Simulation summary

Formula & Space group & Theory & Reciprocal of the direction-averaged inverse hole effective mass [m_e] \\
\hline
SiGe₂S₆ & C2 & r²SCAN & 0.981 \\